{"compound": "tetragonal TaCuAl2", "space_group": "P4/mmm, tetragonal", "system": "on the lattice of TaCuGa2", "method": "PBEsol", "electronic density of states near the Fermi level (within about 0.2 eV) [states/eV per atom]": 0.259, "Fermi velocity averaged over the Fermi surface [10⁵ m/s]": 6.412}